harmonic transition-state theory on optB88-vdW//rev-vdW-DF2 gives the reaction AlBrCl3* → AlCl3* + Br* on Al-terminated D023-ZrAl3(110) (remark: the same calculation in rev-vdW-DF2 missed its lab check on barriers; no saddle, as the path falls straight to the products; a reactant or product has no intact minimum) a log10 of the backward rate constant in s⁻¹ (300 °C, per site at unit coverages) of 7.6.

harmonic transition-state theory on optB88-vdW//rev-vdW-DF2 gives the reaction SiH* → H* + Si* on Si-terminated Mo3Si(110) precovered with 14.8 Si per nm² (1.35 nm² cell) (remark: the same calculation in rev-vdW-DF2 missed its lab check on clean surfaces' barriers; the surface itself rearranges; the layer has a lower arrangement that the search missed) a log10 of the backward rate constant in s⁻¹ (300 °C, per site at unit coverages) of 4.2.

harmonic transition-state theory on r2SCAN+rVV10//rev-vdW-DF2 gives the reaction CH3CH2I* → C2H5* + I* on Mo(110) precovered with 2.3 acac per nm² (1.75 nm² cell, acac: acetylacetonate) (remark: the same calculation in rev-vdW-DF2 missed its lab check on clean surfaces' barriers; the layer rearranges into a higher form than its reference, and a lower one may exist; the layer has a lower arrangement that the search missed) a log10 of the backward rate constant in s⁻¹ (300 °C, per site at unit coverages) of -13.0.

harmonic transition-state theory on optB88-vdW//rev-vdW-DF2 gives the reaction Ru(cymene)* + O* → Ru(cyclo[C(C(CH3)2)CHCHC(CH3)CHCH])* + OH* on Ru(10-11) (cymene: p-cymene) (remark: the same calculation in rev-vdW-DF2 missed its lab check on barriers; an adsorbate's ring lies on the surface, and has nearly left its metal; the barrier may be too low, as DFT didn't follow the whole path) a log10 of the backward rate constant in s⁻¹ (300 °C, per site at unit coverages) of 2.0.